{"formula": "cubic diamond (carbon)", "case": "N substitutional adjacent to a Si substitutional, defect charge of -1", "xc": "r2SCAN", "remark": "such values missed their lab check", "initial-state C 1s binding-energy shift from the perfect crystal (mean over 2 atoms 2.8 Å from the defect's centre) [eV]": -1.27, "initial-state C 1s binding-energy shift from the perfect crystal (mean over 2 atoms 2.9 Å from the defect's centre) [eV]": -0.92, "initial-state C 1s binding-energy shift from the perfect crystal (mean over 2 atoms 3.0 Å from the defect's centre, the lower in value of 2 sorts there) [eV]": -0.75, "initial-state C 1s binding-energy shift from the perfect crystal (one atom 3.0 Å from the defect's centre, the higher in value of 2 sorts there) [eV]": -0.66, "initial-state C 1s binding-energy shift from the perfect crystal (mean over 2 atoms 4.2 Å from the defect's centre) [eV]": -1.02}